{"compound": "Hf2SSe2Te", "space_group": "P3m1", "system": "+1.5% uniaxial strain along [11-20], other dimensions held", "method": "rVV10", "lowest Γ-point phonon frequency excluding acoustic modes (imaginary reported as negative) [cm^-1]": 19.80}
{"compound": "AgPt", "space_group": "P4/nmm", "system": "on the lattice of RuPt", "method": "MACE-MPA-0 (machine-learned potential)", "lowest Γ-point phonon frequency excluding acoustic modes (imaginary reported as negative) [cm^-1]": 100.0}